PET-OMAD-S (machine-learned potential) gives HfAuCuIn (space group F-43m) (remark: without LO-TO splitting) a highest-frequency Γ mode without LO–TO splitting of 143 1/cm.
MACE-MPA-0 (machine-learned potential) gives La3IrPt (space group C2/m) (remark: without LO-TO splitting) a highest-frequency Γ mode without LO–TO splitting of 138 1/cm.
DFT-PBEsol predicts that FeAs4 (space group C2/m) (remark: without LO-TO splitting) has a highest-frequency Γ mode without LO–TO splitting of 313 1/cm.
DFT-PBEsol gives LaYBiTe (space group R3m) (remark: without LO-TO splitting) a highest-frequency Γ mode without LO–TO splitting of 156 1/cm.
MACE-MPA-0 (machine-learned potential) gives CsPdO6I (space group P312) (remark: without LO-TO splitting) a highest-frequency Γ mode without LO–TO splitting of 586 1/cm.
MACE-MPA-0 (machine-learned potential) gives Sc2As (space group P4/nmm) (remark: without LO-TO splitting) a highest-frequency Γ mode without LO–TO splitting of 280 1/cm.
DFT-r2SCAN predicts that Sn4S5 (space group I4/m) (remark: without LO-TO splitting) has a highest-frequency Γ mode without LO–TO splitting of 205 1/cm.
DFT-PBEsol gives Au5Ag2 (space group C2/c) (remark: without LO-TO splitting) a highest-frequency Γ mode without LO–TO splitting of 160 1/cm.
MACE-MPA-0 (machine-learned potential) predicts that LaSnSbO6 (space group P312) (remark: without LO-TO splitting) has a highest-frequency Γ mode without LO–TO splitting of 637 1/cm.
PET-OMat-S (machine-learned potential) gives Ti2TaSi6 (space group C222) (remark: without LO-TO splitting) a highest-frequency Γ mode without LO–TO splitting of 387 1/cm.
DFT-PBEsol gives Pd6SnSb2 (space group P-62m) (remark: without LO-TO splitting) a highest-frequency Γ mode without LO–TO splitting of 200 1/cm.
EAM (force field) gives Pt3Ag2 (space group I4/mmm) (remark: without LO-TO splitting) a highest-frequency Γ mode without LO–TO splitting of 166 1/cm.
DFT-PBEsol predicts that Y5SnSe4 (space group I4/m) (remark: without LO-TO splitting) has a highest-frequency Γ mode without LO–TO splitting of 232 1/cm.
PET-OMat-S (machine-learned potential) predicts that CdZn4Te5 (space group I-4) (remark: without LO-TO splitting) has a highest-frequency Γ mode without LO–TO splitting of 169 1/cm.
SevenNet-0 (machine-learned potential) gives InGaBi2 (space group C2/m) (remark: without LO-TO splitting) a highest-frequency Γ mode without LO–TO splitting of 122 1/cm.
DFT-PBEsol predicts that Sr6Rh2Ag (space group P-31m) (remark: without LO-TO splitting) has a highest-frequency Γ mode without LO–TO splitting of 136 1/cm.
DFT-PBEsol predicts that TaCoNi (space group I4mm) (remark: without LO-TO splitting) has a highest-frequency Γ mode without LO–TO splitting of 250 1/cm.
PET-OMat-S (machine-learned potential) gives Rh4Ni3Ge (space group I4/mmm) (remark: without LO-TO splitting) a highest-frequency Γ mode without LO–TO splitting of 254 1/cm.
DFT-PBEsol gives Y3RhPd2In2Sn (space group Amm2) (remark: without LO-TO splitting) a highest-frequency Γ mode without LO–TO splitting of 185 1/cm.
SevenNet-0 (machine-learned potential) predicts that CaAs2 (space group P21/m) (remark: doubtful: it relaxed to a cell whose proportions differ from the given one's by over 8%; without LO-TO splitting) has a highest-frequency Γ mode without LO–TO splitting of 232 1/cm.
DFT-PBEsol gives TiNb2Si2 (space group P4/mbm) (remark: without LO-TO splitting) a highest-frequency Γ mode without LO–TO splitting of 486 1/cm.
DFT-PBEsol predicts that Ca3MgIn (space group Cmcm) (remark: without LO-TO splitting) has a highest-frequency Γ mode without LO–TO splitting of 208 1/cm.
PET-OMat-S (machine-learned potential) gives Ga2AlAsTe3 (space group Cm) (remark: without LO-TO splitting) a highest-frequency Γ mode without LO–TO splitting of 341 1/cm.
DFT-PBEsol gives Ta11W (space group Cmmm) (remark: without LO-TO splitting) a highest-frequency Γ mode without LO–TO splitting of 175 1/cm.